DFT results

With DFT-r2SCAN, we obtain for L12 ZrRh3 in Pm-3m a reflectance (450 nm) of 55 %, a reflectance (550 nm) of 44 %, a reflectance (633 nm) of 65 % and a reflectance (650 nm) of 67 %.
With DFT-r2SCAN, we obtain for As3NTi5 in P63/mcm a reflectance (450 nm) of 50 %, a reflectance (550 nm) of 48 %, a reflectance (633 nm) of 53 % and a reflectance (650 nm) of 55 %.
Calculations on O6SbSe2 in R3 with r2SCAN+rVV10 yield a reflectance (450 nm) of 20 %, a reflectance (550 nm) of 17 %, a reflectance (633 nm) of 14 % and a reflectance (650 nm) of 13 %.
With DFT-r2SCAN, we obtain for Dy3Ni6Si2 in Im-3m a reflectance (450 nm) of 45 %, a reflectance (550 nm) of 67 %, a reflectance (633 nm) of 68 % and a reflectance (650 nm) of 69 %.
Calculations on Pd3Zn2Zr3 in P63/mcm with DFT-r2SCAN yield a reflectance (450 nm) of 52 %, a reflectance (550 nm) of 58 %, a reflectance (633 nm) of 58 % and a reflectance (650 nm) of 57 %.
Calculations on AlGeMo6 in Pm-3 with DFT-r2SCAN yield a reflectance (450 nm) of 57 %, a reflectance (550 nm) of 59 %, a reflectance (633 nm) of 59 % and a reflectance (650 nm) of 59 %.
Calculations on HfCuGa in P63/mmc with DFT-r2SCAN yield a reflectance (450 nm) of 38 %, a reflectance (550 nm) of 43 %, a reflectance (633 nm) of 50 % and a reflectance (650 nm) of 51 %.
Calculations on Mg3Pt12Sc in P4/mmm with DFT-r2SCAN yield a reflectance (450 nm) of 67 %, a reflectance (550 nm) of 64 %, a reflectance (633 nm) of 55 % and a reflectance (650 nm) of 56 %.